Simulation summary

Si-C bond oxidation of SiF3-CH2SiH3 (cluster model for SiC or SiCO) by aqueous H2O2/F⁻, extra explicit H2O: 3, etchant: 1 M and preassociated, oxidation: multistep / LC-ωPBE-D3(BJ)/SMD//B3LYP-D4 (remark: this method missed its lab check) / overall free-energy barrier ΔG‡ (25 °C, largest climb from the reactants or any earlier minimum): 139.0 kJ/mol / log10 of the pseudo-first-order Eyring rate constant per bond in s⁻¹ at 25 °C and 1 mol/L preassociated etchant: -11.6
the aqueous cleavage of the In-P bond of In(OH)2(H2O)-PH2 (a cluster model of InP) by OH⁻, no further explicit waters, etchant at 1 mol/L, hydrolysis / LC-ωPBE-D3(BJ)/SMD//B3LYP-D4 (remark: this method missed its lab check; the metal has fewer neighbors than in many solids, so may react far more easily than its film; the metal may hold too few waters; with so few waters the barrier may be far off; ωB97M-V's barriers on metals are below measured ones) / overall free-energy barrier ΔG‡ (25 °C, largest climb from the reactants or any earlier minimum): 105.7 kJ/mol / log10 of the pseudo-first-order Eyring rate constant per bond in s⁻¹ at 25 °C and 1 mol/L etchant: -5.7
the aqueous cleavage of the Si-N bond of SiF2-NH in the ring SiF2NH(SiH2NH) (a cluster model of silicon nitride) by F⁻, 3 further explicit waters, etchant at 1 mol/L, associative path / ωB97M-V/C-PCM//B3LYP-D4 (remark: this method missed its lab check; ωB97M-V's Si-N barriers are far below those from measured etch rates) / overall free-energy barrier ΔG‡ (25 °C, largest climb from the reactants or any earlier minimum): 33.8 kJ/mol / log10 of the pseudo-first-order Eyring rate constant per bond in s⁻¹ at 25 °C and 1 mol/L etchant: 6.9
wet-etch step in which HF and H3O⁺ in water jointly break the Ge-O bond of the GeO2 cluster model Ge(OGeH3)2(OH)-OGeH3, microsolvated by 3 additional H2O, c(preassociated etchant) = 1 mol/L, competing associative path, not the lowest path found / PBE0-D3(BJ)/SMD//B3LYP-D4 (remark: this method missed its lab check) / overall free-energy barrier ΔG‡ (25 °C, largest climb from the reactants or any earlier minimum): 40.9 kJ/mol
the aqueous cleavage of the Cd-Se bond of Cd(OH)(H2O)2-SeH (a cluster model of CdSe) by H3PO4, 3 further explicit waters, etchant at 1 mol/L, an alternative to the lowest path found, a path on which the metal first binds the new group / LC-ωPBE-D3(BJ)/SMD//B3LYP-D4 (remark: this method missed its lab check; the metal has fewer neighbors than in many solids, so may react far more easily than its film; the metal may hold too few waters; ωB97M-V's barriers on metals are below measured ones) / overall free-energy barrier ΔG‡ (25 °C, largest climb from the reactants or any earlier minimum): 50.2 kJ/mol
the aqueous oxidation of the Si-Ge bond of SiH2(GeH3)-GeH3 (a cluster model of SiGe) by Br2, 3 further explicit waters, etchant at 1 mol/L, one-step oxidation / ωB97M-V/SMD//B3LYP-D4 (remark: this method missed its lab check; ωB97M-V's barriers for Ge and SiGe are far above those from measured etch rates) / overall free-energy barrier ΔG‡ (25 °C, largest climb from the reactants or any earlier minimum): 105.7 kJ/mol / log10 of the pseudo-first-order Eyring rate constant per bond in s⁻¹ at 25 °C and 1 mol/L etchant: -5.7 / log_10 of the per-bond second-order Eyring rate constant (M⁻¹ s⁻¹) at 25 °C in the dilute limit: -5.7
aqueous reaction of the OH⁻ ion with Ti(OSiH3)2(OH)–OSiH3 (a molecular model of titanium silicate) to cleave the Ti–O linkage, 3 extra explicit H2O, [etchant] = 1 M, hydrolysis pathway / LC-ωPBE-D3(BJ)/SMD//B3LYP-D4 (remark: this method missed its lab check; the metal has fewer neighbors than in many solids, so may react far more easily than its film; the metal may hold too few waters; ωB97M-V's barriers on metals are below measured ones; forms with a further bridge, which can be much lower, were left out) / overall free-energy barrier ΔG‡ (25 °C, largest climb from the reactants or any earlier minimum): 29.8 kJ/mol / log10 of the pseudo-first-order Eyring rate constant per bond in s⁻¹ at 25 °C and 1 mol/L etchant: 7.6
the aqueous cleavage of the Si-O bond of SiF3-OSiF3 (a cluster model of SiO2) by water (helped by H3PO4), 3 further explicit waters, etchant at 1 mol/L, an alternative to the lowest path found, associative path / r2SCAN-D4/SMD//B3LYP-D4 (remark: this method missed its lab check; rough, as a constrained structure stands in for a saddle; the vibrations don't confirm a saddle) / overall free-energy barrier ΔG‡ (25 °C, largest climb from the reactants or any earlier minimum): 29.7 kJ/mol
aqueous cleavage of the Hf-O bond in Hf(OH)3-OY(OH)2(H2O) (cluster model of doped or mixed HfO2) by HF with H3O⁺, 1 M pre-complexed etchant, +3 explicit H2O, new metal-ligand bond forms first / r2SCAN-D4/SMD//B3LYP-D4 (remark: this method missed its lab check; the metal has fewer neighbors than in many solids, so may react far more easily than its film; the metal may hold too few waters; ωB97M-V's barriers on metals are below measured ones; forms with a further bridge, which can be much lower, were left out) / overall free-energy barrier ΔG‡ (25 °C, largest climb from the reactants or any earlier minimum): 44.7 kJ/mol / log10 of the pseudo-first-order Eyring rate constant per bond in s⁻¹ at 25 °C and 1 mol/L preassociated etchant: 5.0
aqueous-phase oxidation of SiH2(GeH3)-GeH3 (a cluster representing SiGe) at the Si-Ge bond by the HO2⁻ ion, 2 additional explicit water molecules, 1 M etchant, stepwise oxidation, alternative to the lowest pathway found / LC-ωPBE-D3(BJ)/SMD//B3LYP-D4 (remark: this method missed its lab check; rough, as a constrained structure stands in for a saddle; ωB97M-V's barriers for Ge and SiGe are far above those from measured etch rates) / overall free-energy barrier ΔG‡ (25 °C, largest climb from the reactants or any earlier minimum): 103.1 kJ/mol
cleavage of the Ge-O bond in GeF3-OSi(OH)3 (a model cluster for Ge silicate) by aqueous HF, 3 extra explicit H2O, [etchant] = 1 M, associative pathway / ωB97M-V/SMD//B3LYP-D4 (remark: this method missed its lab check) / overall free-energy barrier ΔG‡ (25 °C, largest climb from the reactants or any earlier minimum): 42.2 kJ/mol / log10 of the pseudo-first-order Eyring rate constant per bond in s⁻¹ at 25 °C and 1 mol/L etchant: 5.4
aqueous oxidation of the Ge-Ge bond of GeH3-GeH3 (a cluster model of germanium) by ClO⁻, extra explicit H2O: 3, etchant: 1 mol/L, mechanism: one-step oxidation / ωB97M-V/SMD//B3LYP-D4 (remark: this method missed its lab check; only the oxidant's O transfer was searched, and its Cl transfer may be much faster; ωB97M-V's barriers for Ge and SiGe are far above those from measured etch rates) / overall free-energy barrier ΔG‡ (25 °C, largest climb from the reactants or any earlier minimum): 129.7 kJ/mol / log10 of the pseudo-first-order Eyring rate constant per bond in s⁻¹ at 25 °C and 1 mol/L etchant: -9.9 / log_10 of the per-bond second-order Eyring rate constant (M⁻¹ s⁻¹) at 25 °C in the dilute limit: -9.9